| compound | space group | system | method | remark | highest phonon wavenumber at q = 0 (without LO–TO splitting) [cm-1] |
|---|---|---|---|---|---|
| SrHfIrAl | F4̄3m | - | DFT (PBEsol) | without LO-TO splitting | 268 |
| Ru₃IrNi₂ | P3m1 | - | DFT (PBEsol) | without LO-TO splitting | 281 |
| Al₄AsSe₃ | I4/mmm | - | DFT (PBEsol) | without LO-TO splitting | 228 |
| Co₂PtNiAlSi | I2₁2₁2₁ | under biaxial strain of -0.5% in the (100) plane | PET-OMAD-S (machine-learned potential) | without LO-TO splitting | 441 |
| LaGaAl | P6̄m2 | - | vdW-DF3-opt1 | without LO-TO splitting | 327 |
| AgInCl₄ | I4̄ | at a pressure of 6 GPa | DFT (PBEsol) | without LO-TO splitting | 332 |
| Sn₄SSe₃ | R3̄m | - | PET-OMat-S (machine-learned potential) | without LO-TO splitting | 196 |
| Zn₇S₂Se₂Te₃ | R3m | - | Stillinger-Weber (force field) | without LO-TO splitting | 417 |
| Sc2Al2BiSb | I4mm | - | DFT (r2SCAN) | without LO-TO splitting | 312 |
| GeSbTe3 | P21/m | at 2 GPa | DFT-LDA | without LO-TO splitting | 189 |
| Ta2VGe6 | C222 | - | DFT (PBEsol) | without LO-TO splitting | 276 |
| Ca₃GaN | Pm3̄m | - | rev-vdW-DF2 | without LO-TO splitting | 306 |
| lanthanum fluorosulfide | R3̄m | - | DFT (r2SCAN) | without LO-TO splitting | 380 |
| zinc pyroarsenate | C2/m | at a pressure of 15 GPa | DFT (r2SCAN) | without LO-TO splitting | 1073 |
| Be₂Sn₂PAs₃ | C2 | under biaxial strain of -1.5% in the (001) plane | DFT (PBEsol) | without LO-TO splitting | 590 |
| PdRuF₆ | R3̄ | - | DFT (PBEsol) | without LO-TO splitting | 555 |
| δ′-NbN | P63/mmc | +1% biaxial strain in the (11-20) plane | DFT (r2SCAN) | without LO-TO splitting | 647 |
| Lu6TeO12 | R-3 | on the lattice of Y6TeO12 | DFT (r2SCAN) | without LO-TO splitting | 663 |
| Hf2SSe3 | Pm | - | r²SCAN+D3(BJ) | without LO-TO splitting | 297 |
| Mg₄Sb₂O | I4/mmm | same cell size and shape as Mg₄Bi₂O | DFT-LDA | without LO-TO splitting | 348 |
| TaRu₂Co | P4/mmm | - | PET-OMat-S (machine-learned potential) | without LO-TO splitting | 207 |
| SrBiBS4 | C2/m | +2.4% biaxial strain in the (100) plane, other dimensions held | DFT (PBEsol) | without LO-TO splitting | 881 |
| Na₂InGaTe₄ | I4̄ | - | DFT (PBEsol) | without LO-TO splitting | 208 |
| SnGe3Te8 | P-4 | - | PET-MAD-S 1.6 (machine-learned potential) | doubtful: it relaxed to a cell whose proportions differ from the given one's by over 8%; without LO-TO splitting | 251 |